First-principles data

With r2SCAN+U, we obtain for LiNbO3-type NiTiO3 a F_vib(50 K) of 70 meV atom⁻¹, a F_vib(100 K) of 69 meV atom⁻¹, a F_vib(200 K) of 63 meV atom⁻¹, a F_vib(298 K) of 49 meV atom⁻¹, a F_vib(600 K) of -28 meV atom⁻¹ and a F_vib(1000 K) of -185 meV atom⁻¹. With r2SCAN, we obtain for Nd3BeCrS7 (P63) a F_vib(50 K) of 41 meV atom⁻¹, a F_vib(100 K) of 38 meV atom⁻¹, a F_vib(200 K) of 23 meV atom⁻¹, a F_vib(298 K) of -1 meV atom⁻¹, a F_vib(600 K) of -118 meV atom⁻¹ and a F_vib(1000 K) of -332 meV atom⁻¹. Calculations on Ca4ZnO5 (I4) with r2SCAN yield a F_vib(50 K) of 53 meV atom⁻¹, a F_vib(100 K) of 52 meV atom⁻¹, a F_vib(200 K) of 42 meV atom⁻¹, a F_vib(298 K) of 24 meV atom⁻¹, a F_vib(600 K) of -71 meV atom⁻¹ and a F_vib(1000 K) of -255 meV atom⁻¹. With r2SCAN, we obtain for CaCuO2 (P4/mmm) a F_vib(50 K) of 54 meV atom⁻¹, a F_vib(100 K) of 53 meV atom⁻¹, a F_vib(200 K) of 43 meV atom⁻¹, a F_vib(298 K) of 25 meV atom⁻¹, a F_vib(600 K) of -70 meV atom⁻¹ and a F_vib(1000 K) of -252 meV atom⁻¹. With r2SCAN, we obtain for LaInO3 (#185) a F_vib(50 K) of 53 meV atom⁻¹, a F_vib(100 K) of 51 meV atom⁻¹, a F_vib(200 K) of 39 meV atom⁻¹, a F_vib(298 K) of 19 meV atom⁻¹, a F_vib(600 K) of -81 meV atom⁻¹ and a F_vib(1000 K) of -271 meV atom⁻¹. With r2SCAN, we obtain for Cu3FeS4 (#215) a F_vib(50 K) of 38 meV atom⁻¹, a F_vib(100 K) of 35 meV atom⁻¹, a F_vib(200 K) of 19 meV atom⁻¹, a F_vib(298 K) of -7 meV atom⁻¹, a F_vib(600 K) of -129 meV atom⁻¹ and a F_vib(1000 K) of -350 meV atom⁻¹. Calculations on kesterite Ag2ZnSnTe4 with r2SCAN+rVV10 yield a F_vib(50 K) of 18 meV atom⁻¹, a F_vib(100 K) of 10 meV atom⁻¹, a F_vib(200 K) of -21 meV atom⁻¹, a F_vib(298 K) of -64 meV atom⁻¹, a F_vib(600 K) of -239 meV atom⁻¹ and a F_vib(1000 K) of -531 meV atom⁻¹. With r2SCAN, we obtain for huntite-type NdGa3(BO3)4 a F_vib(50 K) of 100 meV atom⁻¹, a F_vib(100 K) of 99 meV atom⁻¹, a F_vib(200 K) of 93 meV atom⁻¹, a F_vib(298 K) of 80 meV atom⁻¹, a F_vib(600 K) of 13 meV atom⁻¹ and a F_vib(1000 K) of -126 meV atom⁻¹. With r2SCAN, we obtain for cubic GaN a F_vib(50 K) of 78 meV atom⁻¹, a F_vib(100 K) of 77 meV atom⁻¹, a F_vib(200 K) of 71 meV atom⁻¹, a F_vib(298 K) of 57 meV atom⁻¹, a F_vib(600 K) of -16 meV atom⁻¹ and a F_vib(1000 K) of -168 meV atom⁻¹. Calculations on As2P (C2/m) with r2SCAN+rVV10 yield a F_vib(50 K) of 37 meV atom⁻¹, a F_vib(100 K) of 33 meV atom⁻¹, a F_vib(200 K) of 15 meV atom⁻¹, a F_vib(298 K) of -13 meV atom⁻¹, a F_vib(600 K) of -141 meV atom⁻¹ and a F_vib(1000 K) of -370 meV atom⁻¹. Calculations on ZnMnCr2F8 (#12) with r2SCAN+U yield a F_vib(50 K) of 47 meV atom⁻¹, a F_vib(100 K) of 45 meV atom⁻¹, a F_vib(200 K) of 32 meV atom⁻¹, a F_vib(298 K) of 10 meV atom⁻¹, a F_vib(600 K) of -97 meV atom⁻¹ and a F_vib(1000 K) of -298 meV atom⁻¹. Calculations on CaScRuO6 (#163) with r2SCAN yield a F_vib(50 K) of 65 meV atom⁻¹, a F_vib(100 K) of 63 meV atom⁻¹, a F_vib(200 K) of 54 meV atom⁻¹, a F_vib(298 K) of 37 meV atom⁻¹, a F_vib(600 K) of -50 meV atom⁻¹ and a F_vib(1000 K) of -222 meV atom⁻¹. With r2SCAN+rVV10, we obtain for SrLaAuTe3 (#62) a F_vib(50 K) of 15 meV atom⁻¹, a F_vib(100 K) of 5 meV atom⁻¹, a F_vib(200 K) of -28 meV atom⁻¹, a F_vib(298 K) of -73 meV atom⁻¹, a F_vib(600 K) of -257 meV atom⁻¹ and a F_vib(1000 K) of -561 meV atom⁻¹. Calculations on WO2F (C2/c) with r2SCAN+U yield a F_vib(50 K) of 65 meV atom⁻¹, a F_vib(100 K) of 63 meV atom⁻¹, a F_vib(200 K) of 53 meV atom⁻¹, a F_vib(298 K) of 35 meV atom⁻¹, a F_vib(600 K) of -57 meV atom⁻¹ and a F_vib(1000 K) of -233 meV atom⁻¹. With r2SCAN, we obtain for La2(SeO4)3 (#167) a F_vib(50 K) of 67 meV atom⁻¹, a F_vib(100 K) of 63 meV atom⁻¹, a F_vib(200 K) of 47 meV atom⁻¹, a F_vib(298 K) of 23 meV atom⁻¹, a F_vib(600 K) of -86 meV atom⁻¹ and a F_vib(1000 K) of -283 meV atom⁻¹. Calculations on Cs5Au3H (#140) with r2SCAN yield a F_vib(50 K) of 13 meV atom⁻¹, a F_vib(100 K) of -2 meV atom⁻¹, a F_vib(200 K) of -48 meV atom⁻¹, a F_vib(298 K) of -105 meV atom⁻¹, a F_vib(600 K) of -323 meV atom⁻¹ and a F_vib(1000 K) of -673 meV atom⁻¹.